Calculated properties

The reaction Si2H6(g) → SiH3* + SiH3* (dissociative adsorption; the two halves go to facing atoms of two dimer rows) at whichever two nearby dimer atoms give the lowest path (bare Si and bare Si) on biaxially strained (+3.0%) clean Si(001)-(2×1) (2.51 nm² surface cell) was studied in transition-state theory on HSE06-D3(BJ)//r2SCAN+rVV10 (remark: r2SCAN+rVV10 missed its lab check on barriers; a bare dimer is flat rather than buckled in some state; a barrierless path may exist; a spin crossing wasn't calculated; its electronic state is in doubt; on this stretched face a flat dimer may be lower), where its log10(rate/s⁻¹) per free site from the gas at 1 Torr, 400 °C equals 3.2, its log10(rate/s⁻¹) per free site from the gas at 1 Torr, 600 °C equals 3.1, its log10(rate/s⁻¹) per free site from the gas at 1 Torr, 800 °C equals 3.1, its log10(rate/s⁻¹) per free site from the gas at 1 Torr, 1000 °C equals 3.1, its log10 k (s⁻¹) for barrier crossing from the adsorbed state, 400 °C equals 8.2 and its log10 k (s⁻¹) for barrier crossing from the adsorbed state, 600 °C equals 9.3.

Within transition-state theory on ωB97M-V//r2SCAN+rVV10 with a CCSD(T) cluster correction, the reaction N-H* + SiMe3Cl → N-SiMe3* + HCl (first ligand exchange) on β-Si$_{3}$N$_{4}$(0001) terminated with 6.0 NH$_{2}$ and 6.0 NH groups per nm² (1.50 nm² surface cell) (remark: r2SCAN+rVV10 missed its lab check on barriers) is found to have a log10(rate/s⁻¹) per free site from the gas at 1 Torr, 100 °C of -8.4, a log10(rate/s⁻¹) per free site from the gas at 1 Torr, 200 °C of -6.7, a log10(rate/s⁻¹) per free site from the gas at 1 Torr, 300 °C of -5.7, a log10(rate/s⁻¹) per free site from the gas at 1 Torr, 400 °C of -4.9, a log10 k (s⁻¹) for barrier crossing from the adsorbed state, 100 °C of -2.2 and a log10 k (s⁻¹) for barrier crossing from the adsorbed state, 200 °C of 0.6.

Within transition-state theory on HSE06-D3(BJ)//r2SCAN+rVV10, the reaction O-AlMe(OiPr)* + H → O-AlMe* + iPrOH (ligand's removal by a hydrogen atom; following O-H* + AlMe2(OiPr) → O-AlMe(OiPr)* + CH4; the grafted Al is bonded to one O and one OH of the surface) on hydroxylated α-cristobalite SiO$_{2}$(101) with 4.9 single silanols per nm² (1.63 nm² surface cell) (remark: not checked against measurements; the products lie above the transition state) is found to have a log10(rate/s⁻¹) per free site from the gas at 1 Torr, 100 °C of -8.5, a log10(rate/s⁻¹) per free site from the gas at 1 Torr, 200 °C of -5.6, a log10(rate/s⁻¹) per free site from the gas at 1 Torr, 300 °C of -3.7 and a log10(rate/s⁻¹) per free site from the gas at 1 Torr, 400 °C of -2.4.

Within transition-state theory on RPBE//r2SCAN+rVV10, the reaction Ge2H6(g) → GeH3* + GeH3* (dissociative adsorption; GeH3 goes to the Si atom and GeH3 to the Ge atom) at two bonded surface atoms (bare Si and bare Ge) on otherwise H-passivated Si(110) surface (1.25 nm² surface cell) (remark: r2SCAN+rVV10 missed its lab check on barriers) is found to have a log10(rate/s⁻¹) per free site from the gas at 1 Torr, 400 °C of -4.4, a log10(rate/s⁻¹) per free site from the gas at 1 Torr, 600 °C of -3.0, a log10(rate/s⁻¹) per free site from the gas at 1 Torr, 800 °C of -2.1 and a log10(rate/s⁻¹) per free site from the gas at 1 Torr, 1000 °C of -1.4.